Computed values

Q: What does HSE give for MnCs2I2Br4 (I4/mmm)?
A: The calculated least direct gap is 0.94 eV.

Q: What does r²SCAN give for ScY3Si2 (Immm)?
A: The mean Bader charge (Y) is 1.39 e, the mean Bader charge (Sc) is 0.71 e and the mean Bader charge (Si) is -2.44 e.